{"formula": "tin titanium oxide (SnTiO3)", "sg": "P2_1/m", "case": "(010) surface plane, 7.5 Å thick", "xc": "optB86b-vdW", "electron affinity χ [eV]": 3.38}
{"formula": "vanadium platinum selenide (VPtSe4)", "sg": "C2/m", "case": "freestanding sheet, thickness 1 layer", "xc": "BEEF-vdW", "remark": "doubtful: the cells may differ in a second way, such as a distortion that only some of them made, so their differences needn't come from the stated change", "ionisation energy [eV]": 5.12}
{"formula": "manganese palladium oxide (MnPdO4)", "sg": "C2/m", "case": "neutral V_O (next to 1 Mn and 2 Pd), 36-atom supercell", "xc": "rVV10", "remark": "not the ground state", "net spin magnetic moment per cell [μB]": 18, "highest spin magnetic moment among all atomic sites [μB]": 2.572}
{"formula": "indium selenide (In3Se2)", "sg": "R-3m", "case": "S_Se, sublattice concentration 1/14", "xc": "MS-B86bl", "electronic DOS in a window of about ±0.4 eV centered on the Fermi energy [states/eV per atom]": 0.252}
{"formula": "lithium scandium palladium germanide (LiScPdGe)", "sg": "F-43m", "case": "(110) surface plane, 4.4 Å thick", "xc": "HSEsol", "calculated energy gap [eV]": 0.00}
{"formula": "yttrium copper telluride (Y2CuTe)", "sg": "Cmcm", "case": "(001) surface plane, 8.7 Å thick", "xc": "r2SCAN", "surface energy σ [J/m2]": 1.01}
{"formula": "CaZnAsCl", "case": "S_Cl in a sheet, sublattice concentration 1/8", "xc": "LDA", "remark": "doubtful", "net spin magnetic moment per cell [μB]": 0.000, "highest spin magnetic moment among all atomic sites [μB]": 0.000}
{"formula": "KNaCu2Te2", "sg": "P-3m1", "xc": "r2SCAN+SOC", "CBM effective mass [m_e]": 0.13}
{"formula": "LiInSi2O6 clinopyroxene", "case": "Sb_Si, sublattice concentration 1/8", "xc": "HSE06", "remark": "doubtful", "calculated widest DOS gap near the Fermi level E_F [eV]": 1.878}
{"formula": "strontium copper oxide (SrCuO4)", "sg": "P-1", "xc": "PBEsol", "calculated energy gap [eV]": 0.79}
{"formula": "yttrium chromium platinum silicide (Y2CrPt3Si4)", "sg": "P-4m2", "xc": "r2SCAN+rVV10", "electronic DOS in a window of about ±0.4 eV centered on the Fermi energy [states/eV per atom]": 0.343, "spin polarisation in the vicinity of the Fermi level [%]": -1.40, "highest spin magnetic moment among all atomic sites [μB]": 2.868}
{"formula": "Ti5NbCo6 intermetallic", "sg": "Immm", "case": "(010) surface plane, 9.7 Å thick", "xc": "r2SCAN+rVV10", "electron work function [eV]": 4.31}
{"formula": "YPdZn", "sg": "P31m", "case": "Sc substituting for Y, 1 in 9", "xc": "PBEsol", "substitutional energy [eV]": 0.22}
{"formula": "Nb5Cr intermetallic", "sg": "Cmmm", "case": "(010) surface plane, 6.7 Å thick", "xc": "r2SCAN", "average nearest-neighbour interatomic distance [angstrom]": 2.664, "slab thickness between the outermost nuclei [angstrom]": 4.418, "minimum interatomic distance [angstrom]": 2.588}
{"formula": "UPtGa intermetallic", "sg": "P-62m", "xc": "SCAN+rVV10", "electronic DOS in a window of about ±0.4 eV centered on the Fermi energy [states/eV per atom]": 1.692, "spin polarisation in the vicinity of the Fermi level [%]": 73.57, "highest spin magnetic moment among all atomic sites [μB]": 2.069}
{"formula": "Sc2PdCuAl4 intermetallic", "sg": "Amm2", "case": "Ti_Sc (next to 10 Al and 3 Cu), sublattice concentration 1/8", "xc": "HSE06", "substitutional energy [eV]": 1.01}